tetragonal LaRh₂Cu₄ (No. 139), neutral rhodium-on-copper antisite defect, 28-atom cell, chemical potentials of the pure elements | PBEsol | ΔEf: -0.2 eV
rock-salt GaTe (Fm-3m), Si substituting for Ga, 1 in 27 | r2SCAN+SOC (remark: doubtful: it includes the strain energy of another functional's geometry) | substitution energy: 1.1 eV
tetragonal HfPdCu(100) slab (No. 107), 8.4-Å-thick slab | r2SCAN | mean NN distance: 2.670 Å | height difference between the highest and lowest nuclei in the film: 6.616 Å | minimum interatomic distance: 2.628 Å
MoPd12Au3 (P4/mmm) | r2SCAN+SOC | electronic DOS in a window of about ±0.4 eV centered on the Fermi energy: 1.022 states/eV per atom
monoclinic Cr₃Pd₇(100) slab (No. 12), 13.5-Å-thick slab | PBEsol (remark: not the ground state) | total magnetic moment per atom: 0.9 μ_B/atom
tetragonal aluminum monoxycarbide (No. 115), neutral oxygen vacancy defect, supercell of 32 atoms | r2SCAN | mean radial displacement of the defect's first coordination shell (positive outward): -0.018 Å | largest displacement magnitude among host-lattice atoms: 0.049 Å
cubic Co₈N(111) slab (No. 225), 8.2-Å-thick slab | r2SCAN | electronic DOS in a window of about ±0.2 eV centered on the Fermi energy: 0.749 states/eV per atom | spin polarisation near the Fermi level: -60.89 % | maximum site-projected spin moment: 2.073 Bohr magnetons
AlB2-type ZrB2 (P6/mmm), W substituting for Zr, 1 in 8 | rev-vdW-DF2 | electronic DOS in a window of about ±0.4 eV centered on the Fermi energy: 0.179 states/eV per atom
rhombohedral Ti₂In₂N (No. 166), neutral native nitrogen interstitial, supercell of 35 atoms | HSE06 | electronic DOS in a window of about ±0.4 eV centered on the Fermi energy: 0.340 states/eV per atom
monoclinic Y₆C₂PS₃ (No. 12) | PBEsol | incompressibility: 105 GPa
tetragonal VW₈(110) slab (No. 139), 6.6-Å-thick slab | r2SCAN | mean NN distance: 2.664 Å | height difference between the highest and lowest nuclei in the film: 4.319 Å | minimum interatomic distance: 2.647 Å
beta-Mn-type Mo₃Al₂C, mercury substituting for aluminum, 1 of 8 replaced | r2SCAN+SOC | electronic DOS in a window of about ±0.4 eV centered on the Fermi energy: 0.595 states/eV per atom
triclinic K₂SnSe₃ (No. 2), neutral potassium vacancy defect (6-fold site), supercell of 36 atoms | DD-r2SCANH | calculated largest Eg near the Fermi energy: 2.303 eV | calculated gap between the highest occupied and lowest unoccupied levels: 2.303 eV | total magnetization of the cell: 1 Bohr magnetons | maximum site-projected spin moment: 0.285 Bohr magnetons
orthorhombic NbVMo₂B₄ (No. 38) | HSE06 | electronic DOS in a window of about ±0.4 eV centered on the Fermi energy: 0.332 states/eV per atom
hexagonal Ca₃Mg₃In₂Ga (No. 189) | HSE06 (remark: doubtful: it includes the strain energy of another functional's geometry) | formation energy: -0.4 eV atom⁻¹
tetragonal Sc₄ZrPd₅ (No. 123), magnesium substituting for scandium (site 2 of 2), 5% Mg doping | PBEsol | electronic DOS in a window of about ±0.4 eV centered on the Fermi energy: 0.777 states/eV per atom
monoclinic SnSi₈C (No. 8) | r2SCAN | shear modulus (VRH average): 66.79 GPa | polycrystalline Young's modulus (Hill): 163.1 GPa | Poisson's ratio (Voigt–Reuss–Hill average): 0.221 | Vickers hardness predicted by an empirical model: 10.09 GPa | longitudinal wave speed cL in a polycrystal: 7.766 km/s | transverse acoustic velocity vT in polycrystalline form: 4.646 km/s
MoCrPt14 (P4/mmm), neutral Pt vacancy (site 2 of 5), 32-atom cell | r2SCAN+rVV10 | electronic DOS in a window of about ±0.4 eV centered on the Fermi energy: 1.050 states/eV per atom | spin polarisation near the Fermi level: 14.57 % | total magnetization of the cell: 5.454 Bohr magnetons | maximum site-projected spin moment: 3.086 Bohr magnetons
monoclinic Ba₈Pt₃Pd₂(110) slab (No. 12), 7.6-Å-thick slab | HSE06 (remark: doubtful: the differences between the cells may be largely numerical noise or rounding) | WF: 2.3 eV
Li2BrI (Cm), (010) surface, 8.6 Å film | PBEsol | surface formation energy: 0.2 J m-2
tetragonal Ti₂Cr(101) slab (No. 139), 14.5-Å-thick slab | HSE06 | WF: 3.5 eV
tetragonal KRb₃Li₄Te₄ (No. 107) | PBEsol | mean high-frequency relative permittivity: 4.594 | direction-averaged n(0): 2.143 | double refraction (ne − no): -0.089
monoclinic Zr₂SSeTe₂ (No. 6), sheet, thickness of 3 layers | LDA | WF: 5.1 eV
monoclinic In₄Al₄P₇As (No. 6), neutral aluminum vacancy defect (site 4 of 4), 32-atom cell, chemical potentials of the pure elements | PET-OMat-S (machine-learned potential) | ΔEf: 4.2 eV